{"formula": "BeCuAgSnTe4", "sg": "I-4", "xc": "optB86b-vdW", "ΔH_mix relative to BeCu2SnTe4 (I-4) and BeAg2SnTe4 (I-4) [meV atom⁻¹]": 1.318}